Computed values

Task: estimate the r2SCAN result for an extra Cu atom in amorphous MgSiO3 (charge 0, mean over cells' lowest sites) (remark: not checked against measurements; a learned potential made the glass; the glass settled further in some cells).
Answer: dissolution energy relative to bulk Cu 2.69 eV and solution energy referenced to the isolated Cu atom -1.21 eV

Q: What does r2SCAN give for W on Hf's site in Hf (space group P63/mmc) (remark: not checked against measurements)?
A: The dissolution energy of W, referenced to bulk W is 1.43 eV.

Task: estimate the r2SCAN+rVV10 on rescaled r2SCAN geometries result for H bound to the Pd vacancy in palladium silicide (space group P-62m) (the lowest of the inequivalent Pd sites, H next to 2 Pd, including the vacancy's formation, H taken from H2 gas, removed Pd referred to the pure element) (remark: not checked against measurements).
Answer: solution energy E<sub>sol</sub> excluding zero-point energy 1.99 eV and solution energy including r2SCAN zero-point energy 2.02 eV

Q: What does r2SCAN+rVV10 on rescaled r2SCAN geometries give for O trapped at a vacancy of Ti in TiN (space group Fm-3m) (O next to 3 Ti and 4 N, including the vacancy's formation, O taken from O2 gas, removed Ti referred to the pure element) (remark: not checked against measurements)?
A: The solution energy E<sub>sol</sub> excluding zero-point energy is 4.33 eV and the solution energy including r2SCAN zero-point energy is 4.39 eV.

Q: What does HSE06 on r2SCAN geometries give for an extra Cu atom in amorphous ZrSiO4 (charge +2, Fermi level at mid-gap, mean over cells' lowest sites) (remark: not checked against measurements; a learned potential made the glass)?
A: The solution energy referenced to the isolated Cu atom is -2.69 eV.

Q: What does PBEsol on rescaled r2SCAN geometries give for interstitial He in RuAl (space group Pm-3m) (most stable site, He next to 2 Ru and 4 Al, He taken from He gas) (remark: not checked against measurements)?
A: The solution energy E<sub>sol</sub> excluding zero-point energy is 4.48 eV and the solution energy including r2SCAN zero-point energy is 4.58 eV.

Task: estimate the r2SCAN result for Co at the Si position in pentatitanium trisilicide (space group P6<sub>3</sub>/mcm) (rich limits set by the pure elements or spontaneous vacancies, ignoring other compounds) (remark: not checked against measurements).
Answer: E<sub>sol</sub>(Co), Ti-rich, μ_Co = E<sub>bulk</sub>(Co) 0.04 eV and E<sub>sol</sub>(Co), Si-rich, μ_Co = E<sub>bulk</sub>(Co) 2.22 eV

Q: What does r2SCAN give for a C interstitial defect in titanium trialuminide (space group I4/mmm) (most stable site, C next to 4 Al and 2 Ti, C taken from diamond) (remark: not checked against measurements)?
A: The solution energy E<sub>sol</sub> excluding zero-point energy is 0.36 eV.

Q: What does r2SCAN on r2SCAN+rVV10 geometries give for one CH4 molecule in SiOCN glass (H atomic fraction 11%, model stoichiometry Si<sub>40</sub>O<sub>40</sub>N<sub>18</sub>C<sub>10</sub>H<sub>14</sub>) (at one cell's lowest site, centred 2.76 Å from the nearest atom of the undisturbed glass, closest contact H to H 2.24 Å) (remark: not checked against measurements; the glass is a bond-switching model)?
A: The dissolution energy (referenced to the free gas, negative if favorable) is -0.13 eV.

Q: What does HSE06 on r2SCAN geometries give for an interstitial Pb in p-OSG (SiCOH), CH3/Si = 2/3 (charge +2, Fermi level at mid-gap, mean over cells' lowest sites) (remark: not checked against measurements; the glass is a bond-switching model)?
A: The solution energy referenced to the isolated Pb atom is 0.24 eV.

Task: estimate the r2SCAN+rVV10 result for one H2O molecule in C<sub>96</sub>H<sub>54</sub> model of a-C:H at 36 at% H (at one cell's lowest site, centred 2.59 Å from the nearest atom of the undisturbed glass, closest contact H to H 2.25 Å) (remark: not checked against measurements; the glass is a bond-switching model; for the intact gas, which may also react with the glass).
Answer: dissolution energy (referenced to the free gas, negative if favorable) -0.55 eV and zero-point energy correction to the solution energy 0.05 eV

Q: What does HSE06 on r2SCAN geometries give for an extra sodium atom in amorphous SiOₓ where x = 1.5 (charge +1, Fermi level at mid-gap, mean over cells' lowest sites) (remark: not checked against measurements; the glass is a bond-switching model)?
A: The solution energy referenced to the isolated Na atom is -1.97 eV.